{"compound": "RhSi", "space_group": "Pnma", "system": "V_Rh–I complex", "method": "RPBE on rescaled r2SCAN geometries", "remark": "not checked against measurements; the lowest interstitial has a host atom off its site, which may take a high barrier to reach; the small cell strains the interstitial, raising its energy", "log10 of the vacancies per host atom needed to trap half of the I (100 °C)": -36.2, "log10 of the vacancies per host atom needed to trap half of the I (400 °C)": -20.1, "log10 of the vacancies per host atom needed to trap half of the I (800 °C)": -12.7}